DFT results

DFT-PBEsol run on Ti5CuSb2 (C2/c), neutral Sb-on-Cu antisite, 32-atom cell, from the pure elements finished: E_f = -1.48 eV
PET-OMat-S (machine-learned potential) run on NbW₃Mo₂ intermetallic (P4/mmm, tetragonal) finished: bulk modulus B_0 = 259 GPa
DFT-r2SCAN run on Mo₃ScCo₈ intermetallic (P1̄, triclinic), middle dopant–dopant configuration (remark: doubtful: the cells may be in different spin or electronic states, so their differences needn't come from the stated change) finished: binding energy E_b of the defect pair (negative for attraction) = -1.542 eV
DFT-PBEsol run on SrIrIn₂Ga₂ intermetallic (Pmma, orthorhombic), (001) facet, 14.5 Å slab finished: mean density of states in a window of roughly ±0.2 eV centred on E_F = 0.473 states/eV per atom